First-principles data

According to DFT (r2SCAN), MgHgBeS<sub>3</sub> [Imm2, No. 44] (-1.5% isotropic strain within the (001) plane) has a volume per atom of 20.3 Å^3/atom.
At the DFT (LDA) level, α-MoB2 [P6/mmm] shows a computed E<sub>g</sub> of 0.00 eV. In experiments on it, the band gap is 0 eV (hexagonal, metallic, no gap).
At the DFT (PBEsol) level, YLuO4 [C2/m] shows a bulk modulus K of 163 GPa.
According to DFT (PBEsol), ordered Mg<sub>0.5</sub>Zn<sub>0.5</sub>Se [R-3m, No. 166] (-2.4% isotropic strain within the (10-10) plane) has an energy difference ΔE with respect to the unstrained lattice of 10.62 meV/atom and an average in-plane normal stress (+ tensile, − compressive) of -3.603 GPa.
According to DFT (r2SCAN), In<sub>4</sub>BiSb<sub>3</sub> [I4mm, No. 107] (at 0.5 GPa) has an electronic DOS in a window of about ±0.2 eV centered on the Fermi energy of 0.299 states/eV per atom.
According to DFT (r2SCAN), ordered AlP<sub>0.75</sub>As<sub>0.25</sub> [P-4m2, No. 115] (+2% isotropic strain within the (001) plane) has a lowest ω<sub>opt</sub>(Γ) (< 0 if imaginary) of 105.9 1/cm.
According to DFT (PBEsol), BAl<sub>3</sub>P<sub>3</sub>As [Pmm2, No. 25] has an average electron effective mass of 0.39 mₑ.
At the hybrid DFT (HSE06) level, ZrAu<sub>2</sub>CuZn<sub>2</sub> [C2/m, No. 12] shows a computed E<sub>g</sub> of 0.00 eV.
According to vdW-DF2, CdZn3GeO6 [R3m] has a volume per atom of 13.2 Å^3/atom.
At the r2SCAN+SOC level, BSi<sub>2</sub>P [I-42d, No. 122] (remark: doubtful: it includes the strain energy of another functional's geometry) shows a formation energy from the elements of -0.20 eV atom⁻¹.
At the SevenNet-0 (machine-learned potential) level, KSeO<sub>2</sub>F (potassium fluoroselenite) [P2<sub>1</sub>/m, No. 11] shows a formation energy from the elements of -1.59 eV atom⁻¹.
At the DFT (r2SCAN) level, Hf<sub>2</sub>ZrSe<sub>2</sub>Te<sub>4</sub> [P3m1, No. 156] (under uniaxial strain of -0.8% in the [11-20] direction) shows an electronic DOS in a window of about ±0.2 eV centered on the Fermi energy of 0.156 states/eV per atom.
According to hybrid DFT (HSE06), CaLa<sub>2</sub>Li<sub>3</sub> [P4/mmm, No. 123] (remark: without LO-TO splitting) has a highest Γ-point phonon frequency of 301 1/cm.
According to hybrid DFT (HSE06), ScCo<sub>4</sub>Au [F-43m, No. 216] has a computed E<sub>g</sub> of 0.00 eV.
According to DFT (PBEsol), In<sub>3</sub>AlSbPAs<sub>2</sub> [Cm, No. 8] has a volume per atom of 27.5 Å^3/atom.
According to hybrid DFT (HSE06), Ti<sub>3</sub>NbAl<sub>4</sub> [Pm, No. 6] has a formation energy from the elements of -0.42 eV atom⁻¹.